{"compound": "C on Ga's site with added H near the interface of Al2O3 on cation-terminated In0.5Ga0.5As(001)", "system": "depth 2.9 Å in In₀.₅Ga₀.₅As from interface 1, upper cation-terminated In₀.₅Ga₀.₅As(001)/Al₂O₃ interface", "method": "TASK", "remark": "one site in one model; shallow levels aren't counted; includes a wider rearrangement of the stack; the defect moves or rebonds away from this site", "equilibrium defect charge state across the full band gap of In₀.₅Ga₀.₅As [e]": 0.00}